Calculated properties

The N_{O} defect in ferroelectric orthorhombic HfO2 (O site type: 4 × Hf at mean 2.18 Å, spin polarization 1 μB at q = 0 and 0 μB at q = -1, metastable minimum used for q = 0) was studied in DD-r2SCAN (remark: such values missed their lab check), where its vertical luminescence energy for conduction-band electron capture, initial defect charge 0 equals 3.47 eV, its vertical defect-to-conduction-band transition energy, initial charge -1 equals 6.03 eV, its vertical PL energy, valence band hole captured by the defect at q = -1 equals 0.85 eV and its vertical photoionization energy for hole emission from charge state 0 equals 3.41 eV.